Calculated properties

compound	space group	system	theory	result
orthorhombic AlGa₃Sc₂N₆(010) surface	Cmmm, No. 65	thickness t = 19.2 Å	HSE	average nearest-neighbor distance 2.071 Å; vertical distance between the film's topmost and bottommost nuclei 17.05 Å; shortest interatomic distance d_min 1.991 Å
Al4InGaP4As2	Cm	-	MACE-MPA-0 (machine-learned potential)	longitudinal sound velocity v_l (polycrystalline) 6.274 km s⁻¹; v_t (polycrystal) 3.347 km s⁻¹; elastic Debye temperature θ_D 394.6 K
orthorhombic BiY₆Mg₅	Immm, No. 71	-	GGA-PBEsol	N(E) within ~0.4 eV of E_F 0.839 states/eV per atom
tetragonal AuTiZr₂(110) surface	P4/mmm, No. 123	thickness t = 6.6 Å	HSE	work function φ 3.8 eV